| crystal | system | theory | remark | result |
|---|---|---|---|---|
| H2F3⁻-induced splitting of the B–O bond in the borosilicate glass model B(OH)F-OSi(OH)3 under aqueous conditions | 1 M etchant, 3 more waters treated explicitly, associative channel | PBE0-D3(BJ)/SMD//B3LYP-D4 | this method missed its lab check | ΔG(separated reactants → reactant complex) at 25 °C 8.5 kJ/mol; free energy of activation from the separated reactants to the first transition state at 25 °C (B–F bond formation with 2 hydrogen transfers) 26.1 kJ/mol; G_rel of the intermediate (adduct, 25 °C, separated reactants as reference) -24.0 kJ/mol; G_rel of the product complex (25 °C, reference: infinitely separated reactants) -20.0 kJ/mol |
| the aqueous cleavage of the Si-C bond of SiF3-CH2SiH3 (a cluster model of SiC or SiCO) by water (helped by NH3) | 3 further explicit waters, etchant at 1 mol/L, associative path | LC-ωPBE-D3(BJ)/SMD//B3LYP-D4 | this method missed its lab check | ΔG(separated reactants → reactant complex) at 25 °C 31.5 kJ/mol; G(TS1) − G(separated reactants) for Si–O bond formation with H transfer at 25 °C 33.4 kJ/mol; G_rel of the intermediate (adduct, 25 °C, separated reactants as reference) -18.6 kJ/mol; G(TS2) − G(separated reactants), Si–O forming, Si–C breaking, H transfer, 25 °C 116.6 kJ/mol; G_rel of the product complex (25 °C, reference: infinitely separated reactants) -114.5 kJ/mol |